DFT results

Formula, Space group, System, Theory, Remark, Result
Eu2O2S, "P-3m1, no. 164", "(10-11) surface, 8.9 Å film", HISS, doubtful, computed bandgap 1.06 eV
BaPd2Al5, "Immm, no. 71", "(010) surface, 14.6 Å film", DFT-PBEsol, -, electron work function 3.62 eV